formula; space group; case; method; remark; lowest principal value of the force dipole tensor at defect charge q = +2, Fermi level at the top of the valence band (positive when it dilates the crystal) [eV]; middle eigenvalue of the elastic dipole tensor, charge state +2, E_F at the valence band maximum (positive for lattice expansion) [eV]; highest principal component of the elastic dipole tensor, P_max (charge state +2, Fermi level at the valence band maximum, positive for expansion of the host) [eV]
rutile germanium(IV) oxide; No. 136; platinum interstitial, in the most stable geometry along its diffusion pathway; HSE06; not checked against measurements; 33.2; 35.6; 47.4